Calculated properties

Compound & Space group & Case & Method & WF [eV] \\
\hline
TaNbSi2As2 & P4mm & (001) surface, ending in As over Ta & DFT (r2SCAN) & 5.21 \\
monoclinic LaCF & C2/m, No. 12 & (100)-oriented surface, outermost layer F, subsurface La & DFT (r2SCAN) & 2.35 \\
ScPtGa2 & Cmcm & (010) surface, ending in Pt over 2 Ga & DFT (r2SCAN) & 4.61 \\
orthorhombic ordered ScTe₀.₇₅Se₀.₂₅ & Cmmm, No. 65 & (201)-oriented surface, outermost layer Sc, subsurface Sc₂Te₃Se & DFT (r2SCAN) & 3.05 \\